Simulation summary

crystal & symmetry & functional & result \\
\hline
Tl2PbMgO6 & R3, No. 146 & DFT-r2SCAN & mean electron effective mass 0.15 m_e \\
Y6BiAs3S2 & C2/m & DFT-r2SCAN & absorption of a small sphere in water (400 to 700 nm) 10 μm²/μm³; absorption of a small sphere in water (700 to 1350 nm) 16 μm²/μm³ \\
CaCo2O2(PO4)2 & Fddd, No. 70 & r²SCAN+U & mean Bader basin volume (Ca) 11.9 Å³; mean Bader basin volume (Co) 7.3 Å³; mean Bader basin volume (P) 2.7 Å³; mean Bader basin volume (O) 12.7 Å³ \\
BaPd5Ga2 & Immm, No. 71 & DFT-r2SCAN & elastic constant (C44) 29.8 GPa; elastic constant (C55) 57.5 GPa; elastic constant (C66) 36.0 GPa \\